Compound & Symmetry & Case & Method & Result \\
\hline
CeRuSn & C2/m & (010) face, thickness t = 4.8 Å & hybrid DFT (HSE06) & electron work function 3.8 eV \\
Cs2AgAuCl4F2 & Fmmm & - & r2SCAN+D3(BJ) & computed energy gap 1.4 eV \\